formula	system	theory	remark	overall barrier to travel 10 Å from the most stable position [eV]
extra K atom in porous organosilicate dielectric (SiCOH) with 2 CH3 : 3 Si	charge state 0, averaged over cells	HSE06 on r2SCAN geometries	not checked against measurements; the glass is a bond-switching model; charge or spin leaves the guest in some cells	0.32
Al interstitial in a-HfSiO₄	charge state +1, averaged over cells	r2SCAN+rVV10 on r2SCAN geometries	not checked against measurements; a learned potential made the glass	2.58